- Mg<sub>6</sub>ScCa (P4/mmm, No. 123): r2SCAN number of 3d electrons per scandium atom in filled states 2.3, occupied Sc 3d band center relative to the Fermi level -0.88 eV
- La4NiPt2 (C2/m): r2SCAN number of 5d electrons per lanthanum atom in filled states 2.1, occupied La 5d band center relative to the Fermi level -2.09 eV, number of 4f electrons per lanthanum atom in filled states 0.2, occupied La 4f band center relative to the Fermi level -2.26 eV, number of 3d electrons per nickel atom in filled states 8.9, occupied Ni 3d band center relative to the Fermi level -1.80 eV
- AlGa<sub>2</sub>Sc<sub>2</sub> (Fdd2, No. 43): r2SCAN number of 3p electrons per aluminum atom in filled states 2.3, occupied Al 3p band center relative to the Fermi level -3.28 eV
- Au<sub>5</sub>Cu<sub>6</sub>Ge (Immm, No. 71): r2SCAN number of 4p electrons per germanium atom in filled states 3.3, occupied Ge 4p band center relative to the Fermi level -4.23 eV
- Tl<sub>3</sub>RbBr<sub>6</sub> (P2<sub>1</sub>/c, No. 14): r2SCAN+rVV10 number of 4p electrons per rubidium atom in filled states 6.0, DOS-weighted average of E − E<sub>VBM</sub> over occupied Rb 4p states -9.54 eV, number of 6s electrons per thallium atom in filled states 1.7, DOS-weighted average of E − E<sub>VBM</sub> over occupied Tl 6s states -3.83 eV, number of 6p electrons per thallium atom in filled states 1.0, number of 4p electrons per bromine atom in filled states 5.4
- Ba<sub>3</sub>Sb<sub>2</sub>F (Cmcm, No. 63): r2SCAN+rVV10 number of 5p electrons per barium atom in filled states 6.0, occupied Ba 5p band center relative to the Fermi level -13.54 eV, number of 5s electrons per antimony atom in filled states 1.8, occupied Sb 5s band center relative to the Fermi level -8.02 eV, number of 5p electrons per antimony atom in filled states 4.6, occupied Sb 5p band center relative to the Fermi level -1.15 eV
- PbAg<sub>3</sub>Br<sub>2</sub>F<sub>6</sub> (C2/m, No. 12): r2SCAN number of 4p electrons per bromine atom in filled states 5.4, occupied Br 4p band center relative to the Fermi level -2.37 eV, number of 2p electrons per fluorine atom in filled states 5.6, occupied F 2p band center relative to the Fermi level -3.84 eV
- Cs2CdBr4 (P21/c): r2SCAN+rVV10 number of 5p electrons per cesium atom in filled states 6.0, DOS-weighted average of E − E<sub>VBM</sub> over occupied Cs 5p states -6.56 eV, number of 4d electrons per cadmium atom in filled states 10, DOS-weighted average of E − E<sub>VBM</sub> over occupied Cd 4d states -6.98 eV, number of 4p electrons per bromine atom in filled states 5.7, DOS-weighted average of E − E<sub>VBM</sub> over occupied Br 4p states -0.95 eV
- GeWO<sub>4</sub> (C2/c, No. 15): r2SCAN+U number of 2p electrons per oxygen atom in filled states 4.8, DOS-weighted average of E − E<sub>VBM</sub> over occupied O 2p states -4.14 eV
- Bi2NiUO8 (Cmmm): r2SCAN+U number of 6d electrons per uranium atom in filled states 1.7, occupied U 6d band center relative to the Fermi level -4.66 eV, number of 5f electrons per uranium atom in filled states 2.4, occupied U 5f band center relative to the Fermi level -3.08 eV, number of 2p electrons per oxygen atom in filled states 4.8, occupied O 2p band center relative to the Fermi level -3.51 eV
- YCrW2O8 (P2/c): r2SCAN+U number of 2p electrons per oxygen atom in filled states 4.9, DOS-weighted average of E − E<sub>VBM</sub> over occupied O 2p states -4.80 eV
- N3S4O2F (P21/c): r2SCAN+rVV10 number of 2p electrons per fluorine atom in filled states 5.3, DOS-weighted average of E − E<sub>VBM</sub> over occupied F 2p states -5.98 eV
- Rh2BiSb (P-6m2): r2SCAN number of 4d electrons per rhodium atom in filled states 8.5, occupied Rh 4d band center relative to the Fermi level -2.65 eV, number of 6s electrons per bismuth atom in filled states 1.7, occupied Bi 6s band center relative to the Fermi level -11.62 eV, number of 6p electrons per bismuth atom in filled states 3.1, occupied Bi 6p band center relative to the Fermi level -3.77 eV
- Sn<sub>4</sub>AgIr<sub>3</sub>La<sub>2</sub> (P-4m2, No. 115): r2SCAN number of 4d electrons per silver atom in filled states 9.7, occupied Ag 4d band center relative to the Fermi level -5.49 eV, number of 5s electrons per tin atom in filled states 1.4, occupied Sn 5s band center relative to the Fermi level -7.93 eV, number of 5p electrons per tin atom in filled states 2.7, occupied Sn 5p band center relative to the Fermi level -3.23 eV
- GaZn<sub>2</sub>Ir<sub>4</sub>Hf (P4/mmm, No. 123): r2SCAN number of 4s electrons per gallium atom in filled states 1.2, occupied Ga 4s band center relative to the Fermi level -8.03 eV, number of 4p electrons per gallium atom in filled states 2.6, occupied Ga 4p band center relative to the Fermi level -4.63 eV
- GaInCa<sub>3</sub> (Cmcm, No. 63): r2SCAN number of 4p electrons per gallium atom in filled states 2.9, occupied Ga 4p band center relative to the Fermi level -1.48 eV
- SrNi6P2 (Cmmm): r2SCAN number of 3d electrons per nickel atom in filled states 8.9, occupied Ni 3d band center relative to the Fermi level -2.06 eV, number of 3p electrons per phosphorus atom in filled states 4.1, occupied P 3p band center relative to the Fermi level -4.39 eV
- Fe<sub>4</sub>LuB (P6/mmm, No. 191): r2SCAN number of 2p electrons per boron atom in filled states 2.8, occupied B 2p band center relative to the Fermi level -3.99 eV
- Ba<sub>3</sub>Ge<sub>2</sub>As<sub>4</sub> (C2/c, No. 15): r2SCAN+rVV10 number of 5p electrons per barium atom in filled states 6.0, DOS-weighted average of E − E<sub>VBM</sub> over occupied Ba 5p states -13.02 eV, number of 4s electrons per germanium atom in filled states 1.4, DOS-weighted average of E − E<sub>VBM</sub> over occupied Ge 4s states -8.69 eV, number of 4p electrons per germanium atom in filled states 2.5, number of 4s electrons per arsenic atom in filled states 1.7
- AlY<sub>2</sub>Ge<sub>2</sub> (Immm, No. 71): r2SCAN number of 4d electrons per yttrium atom in filled states 2.1, occupied Y 4d band center relative to the Fermi level -1.96 eV, number of 3p electrons per aluminum atom in filled states 2.1, occupied Al 3p band center relative to the Fermi level -3.32 eV, number of 4s electrons per germanium atom in filled states 1.3, occupied Ge 4s band center relative to the Fermi level -8.68 eV
- Ag<sub>2</sub>Mn<sub>2</sub>FeP<sub>3</sub>O<sub>12</sub> (C2, No. 5): r2SCAN+U number of 4d electrons per silver atom in filled states 9.9, DOS-weighted average of E − E<sub>VBM</sub> over occupied Ag 4d states -2.02 eV, number of 3d electrons per manganese atom in filled states 5.2, DOS-weighted average of E − E<sub>VBM</sub> over occupied Mn 3d states -2.47 eV, number of 3d electrons per iron atom in filled states 5.6, DOS-weighted average of E − E<sub>VBM</sub> over occupied Fe 3d states -7.31 eV
- Ra2N2H (C2/c): r2SCAN number of 2p electrons per nitrogen atom in filled states 3.7, occupied N 2p band center relative to the Fermi level -4.55 eV, number of 1s electrons per hydrogen atom in filled states 1.6, occupied H 1s band center relative to the Fermi level -3.43 eV
- Ti<sub>5</sub>CaO<sub>11</sub> (Pnma, No. 62): r2SCAN number of 3d electrons per titanium atom in filled states 1.9, DOS-weighted average of E − E<sub>VBM</sub> over occupied Ti 3d states -3.27 eV, number of 2p electrons per oxygen atom in filled states 4.9, DOS-weighted average of E − E<sub>VBM</sub> over occupied O 2p states -2.42 eV
- FePbTlBr<sub>5</sub> (C2/c, No. 15): r2SCAN+U+rVV10 number of 3d electrons per iron atom in filled states 6.2, DOS-weighted average of E − E<sub>VBM</sub> over occupied Fe 3d states -3.82 eV, number of 4p electrons per bromine atom in filled states 5.5, DOS-weighted average of E − E<sub>VBM</sub> over occupied Br 4p states -1.99 eV